AsTeI (P3m1)
functional: r2SCAN+rVV10
remark: without LO-TO splitting
highest optical phonon frequency at Γ: 218 cm⁻¹